At the r2SCAN meta-GGA level, SrCu3Hf4O12 (space group Im-3, no. 204) shows a volume of 11.7 Å³ per atom.
According to r2SCAN meta-GGA, YScMn2Ge2C (space group Cm, no. 8) has a volume of 16.3 Å³ per atom.